Crystal, Case, Method, Basal-plane ρλ [10⁻¹⁶ Ω m²], ρ0 × λ (∥ c) [10⁻¹⁶ Ω m²], Strain energy [meV/atom], "Uniaxial stress (+ tensile, − compressive) [GPa]"
bcc molybdenum, [111] axis strained uniaxially by +2%, r²SCAN, 6.318, 6.268, 5.484, 5.127